Computed values

formula  space group  theory  ΔHf [eV atom⁻¹]  observed
Hf4Sn2N3  R-3m, #166  r²SCAN  -1.22  -
Hf3SnC2Sb  R3m, #160  r²SCAN  -0.74  -
Hf5Si3  Pnma, #62  r²SCAN  -0.73  Hf5Si3 (P63/mcm): formation enthalpy -559 kJ/mol, or -0.724 eV/atom (298 K)
TaPt3  Pm-3m, #221  r²SCAN  -0.57  -
InAlSiS4  I222  GGA-PBEsol  -0.76  -
HgBe4Te5  I-4  r2SCAN+rVV10  -0.38  -
Ti29N30  P4/m, #83  r²SCAN  -1.93  -
Li5Mg2N3  R3m, #160  r²SCAN  -0.54  -
Cu2ZnSiSe4  P-421m, #113  r²SCAN  -0.47  -
Mn5FeCr6N12  Cm, #8  r²SCAN  -0.62  -
NaLiMgSiTe4  P21/m, #11  HSE  -0.62  -
Ba2SrGe2O7  I4/mmm, #139  r²SCAN  -2.50  -
MgSc2Zr2N5  I4/mmm, #139  GGA-PBEsol  -1.84  -
Ti4Hg2SiC2  P63/mmc, #194  r²SCAN  -0.68  -
VO  R-3, #148  r²SCAN  -2.24  VO (face-centred cubic, Fm-3m): formation enthalpy -431.8 kJ/mol (298 K)
Ni5GeBi  I4/mmm  LDA  -0.17  -